Calculated properties

HSE06 predicts that the N_O-Zn_Ga associate in indium gallium zinc oxide (InGaZnO4) [P2/m, #10] (row-ordered Ga/Zn, q = +1, S = 1/2, O site coordinated by 2 Ga and 2 Zn (mean distance 1.99 Å), approximately Cs symmetry) (remark: this charge is never the stable one) has a combined contribution of all gallium atoms to the net spin magnetisation of 0.00 electrons, a combined contribution of all indium atoms to the net spin magnetisation of 0.00 electrons, a combined contribution of all nitrogen atoms to the net spin magnetisation of 0.54 electrons, a combined contribution of all oxygen atoms to the net spin magnetisation of 0.40 electrons and a combined contribution of all zinc atoms to the net spin magnetisation of 0.06 electrons. r2SCAN on HSE06 geometries gives the point defect N_O in β-gallium sesquioxide (net charge 0, electron spin 1/2, host O site with 3 bonds to Ga averaging 1.87 Å, symmetry close to Cs) a combined contribution of all gallium atoms to the net spin magnetisation of -0.02 electrons, a combined contribution of all nitrogen atoms to the net spin magnetisation of 0.87 electrons and a combined contribution of all oxygen atoms to the net spin magnetisation of 0.15 electrons. r2SCAN on HSE06 geometries gives the Sn_Ga-v_Ga associate in alpha-gallium mononitride (-1 charge state, S = 1/2, symmetry close to C1) a combined contribution of all gallium atoms to the net spin magnetisation of -0.02 electrons, a combined contribution of all nitrogen atoms to the net spin magnetisation of 1.02 electrons and a combined contribution of all tin atoms to the net spin magnetisation of 0.00 electrons.